compound; space group; system; theory; remark; isotropic ³¹P hyperfine coupling a [MHz]; axial ³¹P hyperfine coupling b (A∥ = a + 2b) [MHz]
zinc-blende GaP; F-43m; Si on Ga's site next to a vacancy of Ga, charge -1, spin 1/2, about C1 symmetry, nucleus: P with 3 Ga at 2.32 to 2.34 Å, 3.6 Å from the atom with the most spin; HSE06; the isotropic part lacks core polarization; 149; 21.5